DFT-r2SCAN gives CsGdO2 (space group P6_3/mmc, No. 194) a formation energy of -2.8 eV per atom. r²SCAN+rVV10 predicts that ZnNiSb2F16 (space group P-1, No. 2) has a formation energy of -2.3 eV per atom. DFT-r2SCAN predicts that YZrSi2 (space group P21/m) has a formation energy of -0.9 eV per atom. DFT-r2SCAN predicts that SrCa2Sb2 (space group Pnma) has a formation energy of -1.2 eV per atom. r²SCAN+rVV10 gives Ba2Ag6S5 (space group P-1, No. 2) a formation energy of -0.8 eV per atom. DFT-r2SCAN predicts that BaAl3 (space group R-3m, No. 166) has a formation energy of -0.2 eV per atom. DFT-r2SCAN predicts that Ba2EuO3 (space group P-3m1) has a formation energy of -2.8 eV per atom. r²SCAN+rVV10 predicts that SrAlGeH (space group R-3m, No. 166) has a formation energy of -0.5 eV per atom. DFT-r2SCAN predicts that Y2CdO4 (space group Fd-3m) has a formation energy of -3.0 eV per atom. BEEF-vdW gives NaScO2 (space group P6_3/mmc, No. 194) a formation energy of -2.9 eV per atom. DFT-r2SCAN predicts that Ba2DyBiO6 (space group Fm-3m, No. 225) has a formation energy of -2.7 eV per atom. DFT-r2SCAN gives BaMn2Al9 (space group P6/mmm, No. 191) a formation energy of -0.2 eV per atom. r²SCAN+rVV10 predicts that Cs3Re3S4I4 (space group Fm-3m) has a formation energy of -1.1 eV per atom. DFT-r2SCAN predicts that cobalt monoboride (space group P6_3/mmc, No. 194) has a formation energy of -0.2 eV per atom. DFT-r2SCAN gives K2Cu9S6 (space group Cm, No. 8) a formation energy of -0.5 eV per atom. DFT-r2SCAN gives KNb2S4 (space group P-6m2, No. 187) a formation energy of -1.4 eV per atom. In experiments on BiPO4 (monoclinic, P21/c), the formation enthalpy is -1173 kJ/mol, or -2.026 eV/atom. r²SCAN+rVV10 gives high-temperature monoclinic bismuth orthophosphate a formation energy of -2.1 eV per atom.